Computed values

crystal  symmetry  method  remark  result  experiment
PrSCl  No. 14  DFT-PBE  4f moments left out  net magnetization 0.00 μB per atom  -
antipovite (Cu5O2(PO4)2)  -  DFT-r2SCAN  -  net magnetization 0.00 μB per atom  -
SrCaCd  No. 132  DFT-r2SCAN  -  computed E_gap 0.00 eV  -
K2Ag4S3  P-42m  DFT-PBE  -  formation energy per atom -0.43 eV per atom  -
CaNi4Sn2  No. 140  DFT-r2SCAN  -  V/N 16.3 Å³/atom  -
VCr2Si6  No. 21  DFT-PBE  -  bulk modulus K 188 GPa  -
HfTiNi2  No. 225  DFT-r2SCAN  -  formation energy per atom -0.34 eV per atom  -
LaTiSe3  No. 63  DFT-r2SCAN  -  net magnetization 0.00 μB per atom  -
NaCuGa2Te4  No. 82  HSEsol  -  V/N 29.8 Å³/atom  -
double perovskite strontium yttrium tantalate  -  DFT-r2SCAN  -  ρ 6.38 g/cm³; decomposition energy (negative if stable) -45 meV/atom; atomisation energy per atom 6.74 eV per atom  -
BaSrTiReO6  No. 129  DFT-r2SCAN  -  net magnetization 0.00 μB per atom  -
RuSb2Te  No. 2  DFT-HSE06  -  computed lowest direct bandgap 0.58 eV  RuSb2Te (skutterudite, Im-3): band gap = 1.2 eV